{"formula": "Ti(CH3CH(CH3)OH)(NH2)* on N–Ti-terminated TiN(100)", "xc": "rev-vdW-DF2", "remark": "some starts fell apart, so it may be short-lived", "intra-adsorbate Ti–N bond length [angstrom]": 2.02}